Computed values

WC run on SnGeSi4 (I-4m2), +2.4% shear strain between [110] and [001] finished: calculated energy band gap = 0.2 eV
r²SCAN run on AuPd₆Pt (Fm-3m, no. 225) finished: average volume per atom = 15 Å3/atom
DFT-LDA run on In₂MgSSe₃ (P1, no. 1) finished: electron effective mass m* = 0.14 mₑ
PET-MAD-S 1.6 (machine-learned potential) run on GaMgSe₂Te₂Tl (C2, no. 5), shear strain of +1.5% between the [001] and [010] directions (remark: without LO-TO splitting) finished: ω_max(Γ) = 265 1/cm
AM05 run on NbV₄W (F-43m, no. 216), fixed MnWV₄ cell finished: D(E) averaged from about 0.2 eV below to about 0.2 eV above EF = 0.496 states/eV per atom
HSE run on CuAu-I-type MnPt, -1.6% [001] uniaxial strain finished: total magnetic moment per atom = 0.0 μB/atom
LDA+U run on Nb4Co4Ga2BiSb (I-4) finished: average volume per atom = 16 Å3/atom
PET-OMat-S (machine-learned potential) run on ordered Hg₀.₄Zn₀.₆S₀.₂Se₀.₈ (R3m, no. 160) finished: G_VRH = 21.13 GPa, Young's modulus E in the Hill approximation = 55.62 GPa, C11 = 81.23 GPa, C12 = 34.58 GPa, C13 = 31.81 GPa, C33 = 95.31 GPa
GGA-PBEsol run on Ca₂GaSc₃Te₈ (Pm, no. 6), fixed Ca₂Al₃GaTe₈ cell (remark: doubtful) finished: average electronic part of the relative permittivity = 10.89, directionally averaged long-wavelength refractive index = 3.300
GFN1-xTB (tight binding) run on ordered Sn₀.₂Si₀.₈C (I-4m2, no. 119) finished: lowest optical phonon frequency at Γ (imaginary shown as negative) = 119.6 1/cm
PET-OMat-S (machine-learned potential) run on LuNi₂Si₂ (I4/mmm, no. 139), +2% [100] uniaxial strain finished: average volume per atom = 15 Å3/atom
r2SCAN+D3(BJ)-ATM run on ordered Ba₀.₂₅Sr₀.₅Ca₀.₂₅O (P4/mmm, no. 123) (remark: doubtful: the cell and its end members may not have kept one structure) finished: energy of mixing ΔE_mix (reference states: BaSr₃O₄ and BaCa₃O₄, both in space group Pm-3m) = 15.88 meV atom⁻¹
MACE-MPA-0 (machine-learned potential) run on AuNi₂Sn (Cmcm, no. 63) finished: G_VRH = 35.57 GPa, Young's modulus E in the Hill approximation = 98.62 GPa, νH = 0.386, polycrystalline longitudinal elastic wave velocity vl = 3.980 km s⁻¹, vt (polycrystal) = 1.713 km s⁻¹, Debye temperature from elastic wave velocities = 234.6 K
HSE run on ordered In₀.₇₅Al₀.₂₅P₀.₅As₀.₅ (R3m, no. 160) finished: calculated energy band gap = 1.2 eV
r²SCAN run on zincblende aluminum phosphide (F-43m, no. 216), (111) biaxial strain, ε = -3% (remark: without LO-TO splitting) finished: ω_max(Γ) = 465 1/cm; vs expt.: unstrained AlP (F-43m): zone-centre TO phonon 13.2 THz
HSE run on Li₅NbO₅ (C2/m, no. 12) finished: calculated energy band gap = 4.7 eV
mBEEF run on AgInO₈Se₂ (C2/m, no. 12) finished: ΔHf = -1.0 eV per atom
GGA-PBEsol run on ordered K₂Se₀.₅Te₀.₅ (R-3m, no. 166) finished: lowest optical phonon frequency at Γ (imaginary shown as negative) = 45.47 1/cm, average electronic part of the relative permittivity = 3.471, average lattice thermal conductivity at 300 K = 1.456 W/m-K, basal-plane (⊥ c) lattice thermal conductivity at T = 300 K = 1.484 W/m-K, lattice thermal conductivity parallel to c (300 K) = 1.399 W/m-K, orientation-averaged phonon thermal conductivity at 300 K for isotopically pure material = 1.465 W/m-K
HSE run on SnSiGe5C (Pm) finished: frequency of the highest optical mode at Γ in the computed cell = 639.4 1/cm, energy of mixing ΔE_mix (reference states: SnSi₆C and SnGe₆C, both in space group Pm) = 9.666 meV atom⁻¹
GGA-PBEsol run on GeSi₉Sn₂ (P3m1, no. 156) finished: average volume per atom = 22 Å3/atom
SevenNet-l3i5+D3(BJ) (machine-learned potential) run on Hf2Te2SeS7 (P1) finished: G_VRH = 20.32 GPa, Young's modulus E in the Hill approximation = 51.15 GPa, frequency of the highest optical mode at Γ in the computed cell = 318.6 1/cm, energy of mixing ΔE_mix (reference states: HfTeSe₄ and HfTeS₄, both in space group C2/m) = -5.789 meV atom⁻¹, νH = 0.259
BEEF-vdW run on Cl₂Rb (C2/m, no. 12) (remark: without LO-TO splitting) finished: ω_max(Γ) = 339 1/cm
SCAN0 run on GaAlAsSb (Pmc21), +0.5% biaxial strain in the (100) plane finished: average volume per atom = 26 Å3/atom
PET-MAD-S 1.6 (machine-learned potential) run on rubidium hexafluoroantimonate (RbSbF₆) (Fm-3m, no. 225) finished: average volume per atom = 26 Å3/atom
HSE run on ordered Si₀.₅Ge₀.₃₇₅Sn₀.₁₂₅ (Cm, no. 8), (001) biaxial strain, ε = -3% finished: average volume per atom = 22 Å3/atom
MS-PBEl run on Ta5W (P4/mmm) finished: average volume per atom = 17 Å3/atom
r2SCAN+rVV10 run on boron monosulfide (BS) (Fm-3m, no. 225) finished: ΔHf = 0.7 eV per atom
r2SCAN+D3(BJ) run on Rb₂Se₂Zn (Ibam, no. 72) finished: average volume per atom = 31 Å3/atom
PET-OMAD-S (machine-learned potential) run on In₃P₂ (R-3m, no. 166) (remark: without LO-TO splitting) finished: ω_max(Γ) = 226 1/cm
r²SCAN run on HfNbZn₂ (Fm-3m, no. 225) (remark: without LO-TO splitting) finished: ω_max(Γ) = 195 1/cm
GGA-PBEsol run on AlCl₆Cs₂K (Fm-3m, no. 225) (remark: without LO-TO splitting) finished: ω_max(Γ) = 346 1/cm
DFT-LDA run on rocksalt lithium chloride finished: C44 = 28.33 GPa, νH = 0.224, polycrystalline longitudinal elastic wave velocity vl = 5.827 km s⁻¹, vt (polycrystal) = 3.476 km s⁻¹, Debye temperature from elastic wave velocities = 461.3 K; vs expt.: C44 24.95 GPa (B1, single crystal, 298 K, adiabatic), Poisson's ratio 0.217 (rock salt, 300 K, Hill average of single-crystal constants, ultrasonic pulse), longitudinal speed of sound 5.256 km/s (rock salt, 295 K, Hill average of single-crystal constants, ultrasonic pulse), transverse speed of sound 3.052 km/s (rock salt, 295 K, Hill average of single-crystal constants, ultrasonic pulse), Debye temperature 422 K (calorimetric, low-temperature limit)